According to HISS, near-interfacial V_O defect with one H atom added, a-Al2O3 on a-SiO2 (at a depth of 2.1 Å in amorphous Al2O3 from interface 1) (remark: one site in one model; the defect moves or rebonds away from this site; includes a wider rearrangement of the stack; the same calculation in HSE06 missed its lab check) has a (+1/-1) charge transition level above the VBM of amorphous Al2O3 of 5.02 eV. At the HSE06 hybrid DFT level, interstitial H near the interface of Al2O3 on Ge(001) (0.7 Å into the amorphous Al2O3 from interface 1, the upper (001) face of Ge against Al2O3, bonded to 1 O at charge +1, bonded to 1 O at charge -1) (remark: one site in one model; one charge is only metastable; includes a wider rearrangement of the stack; the H stays a proton, with its electrons on the stack's own atoms; its depth differs with its charge; this method missed its lab check) shows a (0/-1) charge transition level above the VBM of amorphous Al2O3 of 1.18 eV and a thermodynamic transition level (0/-1), energy below the conduction band minimum of amorphous Al2O3 of 4.26 eV. According to HSE06 hybrid DFT, N vacancy close to the Al0.25Ga0.75N(0001)/Al2O3 interface (in Al0.25Ga0.75N, 6.1 Å from interface 2 (Al0.25Ga0.75N (000-1), N face, against Al2O3), 4 Ga neighbours) (remark: one site in one model; a metastable level; this method missed its lab check) has a (+1/0) charge transition level above the VBM of amorphous Al2O3 of 4.45 eV, a thermodynamic transition level (+1/0), energy below the conduction band minimum of amorphous Al2O3 of 0.98 eV, a (0/-1) charge transition level above the VBM of Al0.25Ga0.75N of 3.35 eV, a (0/-1) charge transition level below the CBM of Al0.25Ga0.75N of 0.37 eV, a (0/-1) charge transition level above the VBM of amorphous Al2O3 of 4.40 eV and a thermodynamic transition level (0/-1), energy below the conduction band minimum of amorphous Al2O3 of 1.04 eV.